DFT results

CaBi2ZrO6 (space group R-3)
functional: HISS
remark: doubtful
directionally averaged hole effective mass (harmonic mean): 1.514 m₀

trigonal SrRu$_{2}$O$_{6}$ (space group P$\bar{3}$1m), biaxial ε$_{∥}$ = -0.8%, (10$\bar{1}$0) plane
functional: PET-MAD-S 1.6 (machine-learned potential)
cell volume per atom: 14 Å³/atom

MgGeBi2 (space group I-42d)
functional: PBEsol
wavenumber of the lowest-lying optical phonon at the Brillouin zone centre (negative if imaginary): 12.62 1/cm

tetragonal MoRh$_{2}$Al$_{3}$ (space group P4/mmm)
functional: r2SCAN
enthalpy of formation: -0.8 eV/atom

tetragonal Pb$_{3}$ZnSe$_{4}$ (space group I$\bar{4}$2m), at the lattice parameters of Hg$_{3}$ZnSe$_{4}$
functional: PBEsol
wavenumber of the lowest-lying optical phonon at the Brillouin zone centre (negative if imaginary): -79.57 1/cm

trigonal Be$_{2}$Hg$_{4}$Se$_{5}$Te (space group P3m1)
functional: LDA
remark: doubtful: it includes the strain energy of another functional's geometry
enthalpy of formation: -0.2 eV/atom

cubic NaCdIrH$_{6}$ (space group F$\bar{4}$3m), pressurized to 7.5 GPa
functional: HSE06
remark: without LO-TO splitting
ω$_{max}$(Γ): 2193 1/cm

CoMn3Ni4 (space group P4/mmm), +2.4% uniaxial strain along [110], other dimensions held
functional: MEAM (force field)
remark: not the ground state
strain energy: 4.627 meV/atom
σ$_{uniaxial}$ (tensile > 0): 5.246 GPa

Si3GeO8 (space group Pmmm)
functional: HSE06
theoretical band-gap energy: 6.2 eV

LaYO4 (space group P1), +1.5% biaxial strain in the (010) plane
functional: HSE06
theoretical direct gap E$_{g}$,dir: 4.771 eV
strain energy: 3.634 meV/atom
average in-plane stress (tensile positive): 2.680 GPa

rhombohedral CsRb$_{2}$Na$_{3}$As$_{2}$ (space group R$\bar{3}$m)
functional: LDA
Γ-point frequency of the computational cell's topmost phonon branch: 287.0 1/cm

tetragonal Cu$_{2}$CrS$_{4}$ (space group I$\bar{4}$2m), pressurized to 8 GPa
functional: LDA
remark: without LO-TO splitting
ω$_{max}$(Γ): 507 1/cm

rhombohedral CsBiIn$_{2}$Br$_{6}$ (space group R3)
functional: PBEsol
enthalpy of formation: -1.0 eV/atom

w-BN (space group P63mc), +1.2% uniaxial strain along [11-20]
functional: PBEsol
strain energy: 2.361 meV/atom
σ$_{uniaxial}$ (tensile > 0): 10.72 GPa

cubic MnPd$_{2}$In (space group Fm$\bar{3}$m)
functional: PBEsol
net magnetization: 1.0 μ_B/atom

trigonal SiGe$_{4}$C (space group P3m1), pressurized to 4.5 GPa
functional: LDA
theoretical band-gap energy: 0.0 eV

orthorhombic TaSi (space group Pnma)
functional: r2SCAN-L
enthalpy of formation: -0.3 eV/atom

rhombohedral CdHg$_{4}$S$_{2}$Se$_{3}$ (space group R3m)
functional: PET-OMAD-S (machine-learned potential)
shear modulus (VRH average): 14.36 GPa
VRH Young's modulus: 39.51 GPa
second-order elastic constant C$_{11}$: 77.71 GPa
second-order elastic constant C$_{12}$: 42.51 GPa
second-order elastic constant C$_{13}$: 37.92 GPa
second-order elastic constant C$_{33}$: 84.26 GPa

rhombohedral LiAgCaPbBr$_{6}$ (space group R3)
functional: rSCAN
theoretical band-gap energy: 3.7 eV

rhombohedral SnGeBi$_{2}$Te$_{5}$ (space group R3m), +2.4% [1$\bar{1}$00] uniaxial strain
functional: r2SCAN+rVV10
a-axis lattice constant: 4.396 angstrom
c: 54.48 angstrom
calculated density: 6.921 g/cc
⟨d$_{NN}$⟩: 3.004 angstrom
smallest first-neighbour distance of tin: 2.964 angstrom
maximum first-shell bond length around tin: 2.992 angstrom

Pt5SiAs (space group P4/mmm)
functional: HSEsol
cell volume per atom: 15 Å³/atom

orthorhombic MgZn$_{2}$Hg$_{2}$Te$_{5}$ (space group Imm2)
functional: r2SCAN
enthalpy of formation: -0.5 eV/atom

Hf3TaC2N2 (space group Cmmm)
functional: PET-OMat-S (machine-learned potential)
remark: without LO-TO splitting
ω$_{max}$(Γ): 677 1/cm

monoclinic ordered In$_{0.5}$Ga$_{1.5}$Te$_{5}$ (space group Cm)
functional: rVV10
compression modulus: 22 GPa

InGa2B2As5 (space group R3m)
functional: r2SCAN
wavenumber of the lowest-lying optical phonon at the Brillouin zone centre (negative if imaginary): 41.82 1/cm

rhombohedral H$_{4}$PbNCl$_{3}$ (space group R3), [1$\bar{1}$00]–[0001] shear strain: +1.12%
functional: LDA
theoretical band-gap energy: 2.5 eV

tetragonal Li$_{2}$BaS$_{2}$ (space group I4/mmm)
functional: SCAN+rVV10
enthalpy of formation: -1.9 eV/atom

Fe3Pb (space group P63/mmc)
functional: MS-B86bl
cell volume per atom: 15 Å³/atom

V5Cu (space group Cmmm)
functional: r2SCAN
calculated density: 6.774 g/cc
⟨d$_{NN}$⟩: 2.539 angstrom
a-axis lattice constant: 4.182 angstrom
lattice constant b: 9.061 angstrom
c: 4.118 angstrom
avg. NN distance at the Cu site (8 neighbors): 2.579 angstrom

Mg2Au3Zn3 (space group Amm2)
functional: r2SCAN
density of states within about 0.2 eV of the Fermi energy: 0.221 states/eV per atom

RuCo2Ga (space group Fm-3m)
functional: HSE06
enthalpy of formation: -0.3 eV/atom

Pd4SiGe (space group Imma)
functional: PBEsol
density of states within about 0.4 eV of the Fermi energy: 0.198 states/eV per atom